DFT results

- amorphous In-Ga-O with In:Ga = 3:1, O atom (bonded to 4 In; 2.75 Å from the defect) at an O vacancy (charge +2; the missing O was bonded to 4 In; nearest metals In at 2.4 Å, In at 2.5 Å, In at 2.6 Å, In at 3.1 Å and In at 3.2 Å): r²SCAN (remark: such values missed their lab check; a learned potential made the glass; includes a lasting rearrangement of the glass) NQCC C_Q for ¹⁷O 3.46 MHz, electric-field-gradient (EFG) asymmetry η 0.53
- α-cristobalite SiO2(101) with 4.9 Si-H per nm², etch step (*O)3SiH + HF(g) + HF(g) → (*O)2SiHF + *OH + HF(g) (HF breaking the Si-O back bond, with a second HF as the proton's relay), 1.63 nm² cell: rev-vdW-DF2//r2SCAN+rVV10 (remark: not checked against measurements) energy change on co-adsorbing the two unreacted molecules (negative means bound) -0.70 eV, reaction energy from separated reactants to separated products 0.15 eV, E(separated products) − E(separated reactants) at the best site found -0.38 eV, adsorbed product complex energy with respect to the isolated reactants -0.17 eV
- the reaction CH3CH(CH3)NCHCNCH(CH3)CH3* → CH3CH(CH3)NCHC* + CH3CH(CH3)N* on Si-terminated CoSi2(111): optB88-vdW//rev-vdW-DF2 (remark: the same calculation in rev-vdW-DF2 missed its lab check) activation barrier relative to the adsorbed reactant 1.13 eV
- vacant O site in amorphous InGaZnO₄ (3 K/ps quench): HSE06 + transition-state theory with r2SCAN prefactors (remark: a learned potential made the glass; not checked against measurements) sample-to-sample σ of the diffusion activation energy Ea(D), charge +2, temperature range 100–400 °C 0.28 eV